formula, symmetry, system, theory, Sb isomer shift relative to InSb [mm/s], e²qQ for Sb [mm/s], electric field gradient (EFG) V_zz at antimony nuclei [×10²¹ V/m²], η of the EFG at Sb
Ti2SbSe6, "C2/m, #12", Mössbauer signal from 121Sb nuclei, r²SCAN+rVV10, -2.45, -1.86, 4.23, 0.33